DFT results

| crystal | space group | system | method | remark | result |
|---|---|---|---|---|---|
| the gas-phase dissociation AsCl2(SMe) → AsCl2 + SMe | - | - | ωB97M-V//ωB97X-D3(BJ) | not checked against measurements | bond dissociation energy at 0 K 2.46 eV |
| H-passivated In0.5Ga0.5P(001) with a 2×2 reconstruction | - | reaction SiH4(g) + H* → SiH3* + H2(g) (exchange with a surface group; the molecule's H atom bonds to the surface group's H atom, and the rest of the molecule stays on the surface) at a surface P atom, every dimer bearing a single H, lateral cell area of 1.28 nm² | ωB97M-V//r2SCAN+rVV10 | not checked against measurements; one random arrangement of the alloy | activation barrier (from the adsorbed state) 2.05 eV; transition-state energy (relative to the separated reactants) 1.71 eV; reverse barrier (from the adsorbed products) 1.54 eV; overall barrier (largest rise from any state to a later one, desorption included) 2.05 eV |
| loss of one H atom from adsorbed CH3C(CH2)O to the Cu(111) surface, leaving CH3C(CH)O* and H* | - | - | harmonic transition-state theory on optB88-vdW//rev-vdW-DF2 | the same calculation in rev-vdW-DF2 missed its lab check on barriers | log10 of the forward rate constant in s⁻¹ (200 °C) 1.7; log10 of the forward rate constant in s⁻¹ (300 °C) 3.7; log10 of the forward rate constant in s⁻¹ (400 °C) 5.1; log10 of the backward rate constant in s⁻¹ (300 °C, per site at unit coverages) 6.4 |
| wurtzite polymorph of Zn0.67Mg0.33O with S substituting for 2.08 of every 100 anions | - | 0 GPa, Zn32Mg16O47S quasirandom supercell, single configuration | HSE06 | the same calculation in r2SCAN+rVV10 missed its lab check | optical permittivity perpendicular to c 3.38; optical permittivity along c 3.44 |
| indium gallium zinc oxide | No. 10 | N-on-O substitution complexed with a missing In atom (NO–VIn), Ga and Zn ordered in rows, charge 0, spin 1, on the In site with 6 O at a mean 2.19 Å and the O site with 1 Ga and 3 In at a mean 2.15 Å, about C1 symmetry, nucleus: Ga with 5 O at 1.86 to 2.09 Å, 4.49 Å from the atom with the most spin | PBEsol on HSE06 geometries | - | quadrupole coupling eQVzz/h of ⁶⁹Ga -17.5 MHz; net spin on the atom (in its Voronoi cell) 0.000 electrons |
| second transition state for Zr–O bond breaking in ZrO2 wet etching by aqueous Cl⁻ (cluster model Zr(OH)3-OZr(OH)3) | - | 3 further explicit waters, etchant at 1 mol/L, a path on which the metal first binds the new group; at this point: Zr-O breaks | ωB97M-V/SMD//B3LYP-D4 | - | Zr-O Wiberg bond order (bond to the leaving group) 0.06; intrinsic atomic orbital charge on the central Zr 1.68 e; intrinsic atomic orbital charge on the leaving O -0.87 e |
| gas-phase dissociative ionization e⁻ + TiCpBr3 → TiBr3⁺ + Cp + 2 e⁻ | - | - | r2SCAN-D4//ωB97X-D3(BJ) | not checked against measurements | thermochemical threshold energy at 0 K 11.60 eV |
| gaseous CHClBr⁺ | - | singlet, cation of: bromochloromethyl radical | ωB97X-D3(BJ) | - | Hirshfeld charge on the C atom 0.15 e; Hirshfeld charge on the H atom 0.14 e; Hirshfeld charge on the Cl atom 0.32 e; Hirshfeld charge on the Br atom 0.39 e |
| non-crystalline Al2O3 with 7.2 surface OH groups per square nanometer | - | reaction O-H* + PCl3 → O-PCl2* + HCl, in-plane cell area 1.11 nm², pressure of the gas 10 Pa | transition-state theory on r2SCAN+rVV10 | this method missed its lab check on sticking probabilities; a lower path may exist; includes a surface proton's move; one patch of a glass that a learned potential made; other bonds change too; the slab has a lower form | log10 of the net rate per site in s⁻¹, ignoring competing reactions (150 °C) -2.6; log10 of the net rate per site in s⁻¹, ignoring competing reactions (250 °C) -2.3; log10 of the net rate per site in s⁻¹, ignoring competing reactions (350 °C) -2.0; log10 of the net rate per site in s⁻¹, ignoring competing reactions (450 °C) -1.8 |
| gas-phase reaction SiI4 + H2O → SiI3(OH) + HI | - | - | transition-state theory on PBE0-D3(BJ) | not checked against measurements; the barrier from the reactants' complex may be much higher | log10 of the rate per molecule in s⁻¹ under 100 Pa of the co-reactant (200 °C) -5.1; log10 of the rate per molecule in s⁻¹ under 100 Pa of the co-reactant (300 °C) -3.7; log10 of the rate per molecule in s⁻¹ under 100 Pa of the co-reactant (400 °C) -2.6 |
| Si | Fd-3m | Sb on Si's site at the coherent twin boundary on (111), charge +1, relative to its site in the bulk | PBEsol on rescaled r2SCAN geometries (VASP) | not checked against measurements | site energy (1.2 Å from the fault's middle, in hexagonal stacking) -0.045 eV; site energy (2.0 Å from the fault's middle, in cubic stacking) 0.000 eV |
| non-crystalline HfO2 with 6.7 surface OH groups per square nanometer | - | (cyclopentadienyl)tris(dimethylamido)hafnium adsorbed on a full inhibitor layer of methanethiol (bound by MeSH + OH* → CH3S* + H2O; 3.3 per nm²), less one molecule per cell,, 1.19 nm² supercell | transition-state theory on rev-vdW-DF2//r2SCAN+rVV10 | not checked against measurements; one patch of a glass that a learned potential made; with estimated vibrations | Arrhenius activation energy of molecular desorption (250 °C) 0.93 eV; log10 of the rate constant of molecular desorption in s⁻¹ (150 °C) 8.0; log10 of the rate constant of molecular desorption in s⁻¹ (250 °C) 10.2; log10 of the rate constant of molecular desorption in s⁻¹ (350 °C) 11.6 |
| amorphous In-Ga-Zn oxide (In:Ga:Zn = 2:2:1) | - | O atom (neighbours Ga at 1.87 Å (which has 4 O), Ga at 1.95 Å (5 O), In at 2.16 Å (5 O), Zn at 2.24 Å (6 O)), defect-free, quenched sample 3 | r2SCAN | not checked against measurements; a learned potential made the glass | initial-state O 1s binding-energy shift (relative to its element's mean in the defect-free film) 0.44 eV |
| initially clean Al(110) after adsorption of 1.1 I atoms per nm² | - | reaction HI(g) → I(surface) + 1/2 H2(g), 0.90 nm² surface cell | rev-vdW-DF2//r2SCAN+rVV10 | r2SCAN+rVV10 missed its lab check | mean reaction energy (from zero up to this coverage) -1.58 eV |
| 2H-moly disulfide | No. 194 | Ca-on-Mo substitution (CaMo), Δμi = 0 for all elements, relative to the elemental phases | HSE06 | a hybrid suits this metal reservoir poorly; not checked against measurements | formation energy with Fermi level in mid gap 2.89 eV; most stable charge with Fermi level in mid gap -1 e; formation energy with Fermi level at valence band top (charge 0) 3.49 eV; formation energy with Fermi level at valence band top (charge -1) 3.62 eV; formation energy with Fermi level at valence band top (charge -2) 4.41 eV |
| zirconium disilicide | No. 63 | substitutional Ni (Ni_Zr) in the off-centre configuration | r2SCAN | not checked against measurements | formation energy relative to that of Ni's most stable site (extreme Zr-rich limit, where a native defect costs no energy) 3.36 eV; formation energy relative to that of Ni's most stable site (extreme Si-rich limit, where a native defect costs no energy) 0.00 eV; formation energy relative to that of Ni's most stable site (chemical potentials midway between their two extremes) 1.01 eV |
| β-Si3N4 (0001) surface with NH2 and NH densities of 6.0 and 6.0 nm⁻², respectively | - | reaction N-MoCl4* + N2H4 → N-MoCl3(NHNH2)* + HCl (co-reactant's ligand exchange; following N-H* + MoCl5 → N-MoCl4* + HCl; the grafted Mo is bonded to one N of the surface; one surface proton has also moved), 1.50 nm² surface cell | transition-state theory on r2SCAN+rVV10 | this method missed its lab check on barriers; a lower path may exist; the products lie above the transition state; the saddle may be that of another motion | log10 of the rate of crossing the barrier in s⁻¹ (from the gas at 1 Torr, per free site, 200 °C) 0.7; log10 of the rate of crossing the barrier in s⁻¹ (from the gas at 1 Torr, per free site, 300 °C) 0.9; log10 of the rate of crossing the barrier in s⁻¹ (from the gas at 1 Torr, per free site, 400 °C) 1.1; log10 of the rate constant of crossing the barrier in s⁻¹ (from the adsorbed state, 100 °C) -0.9; log10 of the rate constant of crossing the barrier in s⁻¹ (from the adsorbed state, 200 °C) 2.0; log10 of the rate constant of crossing the barrier in s⁻¹ (from the adsorbed state, 300 °C) 4.0 |
| niobium monophosphide | No. 109 | freestanding 0.99-nm-diameter nanowire oriented along the [100] direction, wire stoichiometry Nb8P8, 16 atoms in the 1D unit cell | r2SCAN | magnetic here, unlike the bulk, perhaps spuriously | mean change in bond length on relaxing from the ideal cut -1.7 %; largest distance between nuclei across the wire 8.9 Å |
| TS of the oxidative addition Rh(CH2CHCH2)(CO)2(g) + H2O(g) → RhH(CH2CHCH2)(OH)(CO)2(g) | - | singlet reaction channel | ωB97X-D3(BJ) | - | O-H distance (breaking bond) 1.55 Å; O-H Mayer bond order (breaking bond) 0.28; Rh-O distance (forming bond) 2.14 Å; Rh-O Mayer bond order (forming bond) 0.57; Rh-H distance (forming bond) 1.57 Å; Rh-H Mayer bond order (forming bond) 0.65 |
| the reaction CNH* → NH* + C* on Si-terminated NbSi2(10-12) | - | - | harmonic transition-state theory on optB88-vdW//rev-vdW-DF2 | the same calculation in rev-vdW-DF2 missed its lab check on barriers | log10 of the forward rate constant in s⁻¹ (200 °C) 0.7; log10 of the forward rate constant in s⁻¹ (300 °C) 2.9; log10 of the forward rate constant in s⁻¹ (400 °C) 4.5 |
| a-InGaZnO (In:Ga:Zn = 4:1:1) | - | O atom (neighbours Zn at 1.98 Å (which has 5 O), In at 2.13 Å (4 O), In at 2.16 Å (6 O), In at 2.22 Å (6 O); 2.96 Å from the defect) at an O vacancy (charge 0; the missing O was bonded to 2 In, 1 Ga and 1 Zn; nearest metals Ga at 1.3 Å, In at 2.0 Å, In at 2.4 Å, Zn at 2.5 Å and In at 3.5 Å), broadening = 1 eV, energy calibrated to expt. ZnO peak | r2SCAN with half a core hole | not checked against measurements; a learned potential made the glass | peak cross-section of the O K-edge absorption (1st of 6 peaks) 0.70 Mb; peak cross-section of the O K-edge absorption (2nd of 6 peaks) 0.94 Mb; peak cross-section of the O K-edge absorption (3rd of 6 peaks) 0.92 Mb; peak cross-section of the O K-edge absorption (4th of 6 peaks) 0.82 Mb; peak cross-section of the O K-edge absorption (5th of 6 peaks) 0.73 Mb; peak cross-section of the O K-edge absorption (6th of 6 peaks) 0.62 Mb |
| CaMgSi2O6 with an amorphous structure | - | reaction Ca-O + H2O → Ca-OH + H-O of one molecule with one Ca-O bond, at one 2.36 Å bond picked as typical, with the attacked Ca bonded to 6 O, and the leaving O to 1 Si, 1 Mg and 1 Ca at angles of 104° and 129° to the bond, with the molecule beside it, before it reacts | r2SCAN+rVV10 | a learned potential made the glass; other bonds change too | distance from the attacked Ca to the leaving O 2.36 Å; distance from the attacked Ca to the molecule's O 2.68 Å; distance from the molecule's O to the transferred H 0.97 Å; distance from the leaving O to the transferred H 3.87 Å |
| wurtzite gallium mononitride | No. 186 | N self-interstitial complexed with a N self-interstitial (N_i–N_i), charge +2, Cs symmetry, local vibrational mode: the 3rd highest of 8 found about its light atoms, mainly a stretch of N-N | r2SCAN | the defect has a further local mode, which wasn't calculated | isotope shift of the harmonic wavenumber (¹⁵N in place of ¹⁴N at both of the defect's N) -20.0 cm-1; isotope shift of the harmonic wavenumber (¹⁵N in place of ¹⁴N at an N 1.36 Å from the defect's N) -14.2 cm-1 |
| Si–Ge bond cleavage in SiH(GeH3)F-GeH3 (a cluster model of SiGe) by F⁻ in aqueous solution | - | microsolvated by 3 extra waters, 1 mol/L etchant, associative route | r2SCAN-D4/SMD//B3LYP-D4 | this method missed its lab check; the change with temperature is unreliable; ωB97M-V's barriers for Ge and SiGe are far above those from measured etch rates | log10 of the Eyring rate per bond in s⁻¹ (80 °C, 1 mol/L of etchant) 5.0 |
| gaseous InMe(SiMe3) | - | name: methyl(trimethylsilyl)indium | r2SCAN-D4//ωB97X-D3(BJ) | not checked against measurements | vertical ionization energy 6.27 eV; adiabatic ionization energy 5.43 eV; vertical electron affinity 0.62 eV; adiabatic electron affinity 1.22 eV; anion vertical detachment energy 1.53 eV |
| bare Mo(110) | - | reaction [C6H6N]* + Mo(NtBu)2(NMe2)2 → NMe2* + [C6H6N]Mo(NtBu)2(NMe2)* (Mo(NtBu)2(NMe2)2 = bis(tert-butylimido)bis(dimethylamido)molybdenum) at a full inhibitor layer of aniline (bound by aniline → C6H6N* + ½ H2; 2.6 per nm²), less one molecule per cell,, 1.54 nm² cell | r2SCAN+rVV10 | not checked against measurements | reaction energy (from the separated reactants to the adsorbed products) -1.76 eV |
| a-InGaZnO (In:Ga:Zn = 4:2:3) | - | Zn atom (bonded to 5 O; to 4 O without the defect; 3.87 Å from the defect) at interstitial H (charge -1; as H on metal; nearest metals In at 1.8 Å, Ga at 2.3 Å, Ga at 2.7 Å, Zn at 2.8 Å and Zn at 3.0 Å) | LAK on r2SCAN geometries | such values missed their lab check; a learned potential made the glass; usually not the lowest form at this charge | quadrupole coupling C_Q of ⁶⁷Zn 27.5 MHz |
| NO on Si-terminated TaSi2(10-12) | - | - | r2SCAN+rVV10//rev-vdW-DF2 | the same calculation in rev-vdW-DF2 missed its lab check on binding energies; the surface itself rearranges | harmonic free energy of adsorption at 10 Pa (200 °C) -1.64 eV; harmonic free energy of adsorption at 10 Pa (300 °C) -1.38 eV; harmonic free energy of adsorption at 10 Pa (400 °C) -1.13 eV |
| transition-state structure for vapor-phase formation of SiH(CH3)3 and SiCl(OSiH3)3 from SiCl(CH3)3 and SiH(OSiH3)3 | - | singlet path; second reactant: a molecular model of a hydride; surface modeled: silica | ωB97X-D3(BJ) | - | Si-Cl distance (breaking bond) 2.68 Å; Si-Cl Mayer bond order (breaking bond) 0.35; Si-H distance (breaking bond) 1.55 Å; Si-H Mayer bond order (breaking bond) 0.53; Si-H distance (forming bond) 1.64 Å; Si-H Mayer bond order (forming bond) 0.40 |
| low-cristobalite SiO2(101) (single-silanol coverage: 4.9 nm⁻²) | - | band of the bend of OH bonded to Si (mixed with the motion of the slab's own bonds; the 2nd highest in wavenumber of 3 such; one mode per cell) at the reacting site before the step Hf-O-H* + ZrCl4 → Hf-O-ZrCl3* + HCl (earlier: HfCl4 binds at O-H and loses Cl as HCl, then H2O replaces the grafted group's Cl with OH, releasing HCl (three times)), cell area 1.6 nm² | PBEsol | such values missed their lab check in r2SCAN+rVV10 | harmonic wavenumber 991 cm-1 |
| single Fe atom on Se-deficient freestanding monolayer GaSe, one Se atom removed from the top surface | - | at its most stable site | r2SCAN+rVV10 | - | height above the sheet's mid-plane 0.19 Å; Bader charge of Fe 0.00 e; Hirshfeld moment of Fe 1.96 μB; net spin moment 2 μB; shortest Fe-Ga distance 2.32 Å |
| one Ar atom on free-standing graphene with a single C vacancy | - | - | HSE06-D3(BJ) on r2SCAN+rVV10 geometries | r2SCAN+rVV10 missed its lab check on the few such cases measured | adsorption energy (in its physisorption well, negative if bound) -0.098 eV |